Q: What does HSE06 on r2SCAN geometries give for an O atom (bonded to 1 Ga and 2 Zn; 3.92 Å from the defect) at an O vacancy (charge +2; the missing O was bonded to 1 In, 1 Ga and 2 Zn; nearest metals Zn at 1.9 Å, Ga at 2.1 Å, Zn at 2.5 Å, In at 3.0 Å and Ga at 3.1 Å) in amorphous InGaZnO4 (remark: such values missed their lab check; a learned potential made the glass)?
A: The ¹⁷O quadrupole coupling constant (C_Q) is 5.69 MHz.